Computed values

crystal, system, method, remark, defect level (+3/+2) above EV of a-InGaZnO4 [eV]
O-deficient site (V_O) with added N close to the a-SiO2/a-InGaZnO4 interface, "depth in a-InGaZnO4 = 1.2 Å, relative to interface 2", TASK, one site in one model; one charge is only metastable; the glass itself may hold the carrier; includes a wider rearrangement of the stack; its depth differs with its charge; the same calculation in HSE06 missed its lab check, -0.73